DFT results

* amorphous InGaZnO_x (In/Ga/Zn molar ratio 1/4/1), Ga atom (bonded to 4 O at 1.83 to 1.92 Å), defect-free quenched configuration #3: LAK on r²SCAN geometries (remark: such values missed their lab check; a learned potential made the glass) quadrupole coupling C_Q of ⁷¹Ga 13.2 MHz
* Ga-Zn-O in the amorphous phase (Ga:Zn at. ratio 2:1), Ga atom (bonded to 4 O; 2.97 Å from the defect) at an O vacancy holding one H (charge +1; as H on metal; the missing O was bonded to 2 Ga and 1 Zn; nearest metals Ga at 1.7 Å, Zn at 1.8 Å, Ga at 3.0 Å, Zn at 3.3 Å and Ga at 3.5 Å): LAK on r²SCAN geometries (remark: such values missed their lab check; a learned potential made the glass) quadrupole coupling C_Q of ⁷¹Ga 17.3 MHz